Simulation summary

SevenNet-0+D3(BJ) (machine-learned potential) gives PbBaI (space group #166) a volume of 44.4 Å³/atom.